Computed values

Crystal & System & Theory & Remark & Change in areal energy density [meV/Å^2] \\
\hline
heterobilayer with HfS$_{2}$ on top of polar CuInP$_{2}$Se$_{6}$ & polar dipole away from HfS$_{2}$ → toward HfS$_{2}$, √3×√3 on 1×1 rotated 30°, polar layer strained & rev-vdW-DF2 & not checked against measurements; rough, as the gap is nearly or fully closed; sensitive to the choice of valence shells & -0.41 \\
monolayer of HfSe$_{2}$ atop a polar In$_{2}$Te$_{3}$ monolayer isostructural with α-In$_{2}$Se$_{3}$ & change from polarization away from HfSe$_{2}$ to polarization toward it, 2×2 on √3×√3R30°, polar layer strained & rev-vdW-DF2 & not checked against measurements; rough, as the gap is nearly or fully closed; sensitive to the choice of valence shells & 0.45 \\